formula	space group	functional	width of the hyperbolic region [eV]	average interband ε₂ between 800 and 2500 nm
Mg₈RhGa₂	No. 12	r2SCAN	0.00	38
BiSb	P2/m	r²SCAN+rVV10	0.00	60
Ca₂Pt₅InAl₂	No. 127	r2SCAN	0.00	41
Mg₄Ga₂Bi	No. 119	r2SCAN	0.00	50
Y₂AuO₂	No. 139	r2SCAN	1.76	2.9
LaNi₂SnSb	No. 129	r2SCAN	0.00	28
CuPd2Te2	Ibam	r2SCAN	0.00	39
Ta₂Co₃Ga	No. 194	r2SCAN	0.00	46